{"compound": "cubic VSn", "space_group": "#198", "method": "r2SCAN", "volumetric mass density [g cm⁻³]": 7.971, "average nearest-neighbor distance ⟨dNN⟩ [angstrom]": 2.649, "a [angstrom]": 5.209, "average of the 13 shortest interatomic distances from the Sn site [angstrom]": 2.991}
{"compound": "Ca2SeF2", "space_group": "P-3m1", "method": "HSE06", "volumetric mass density [g cm⁻³]": 3.514, "average nearest-neighbor distance ⟨dNN⟩ [angstrom]": 2.441, "a [angstrom]": 4.016, "c lattice constant [angstrom]": 6.669, "average of the 6 shortest interatomic distances from the Se site [angstrom]": 2.922}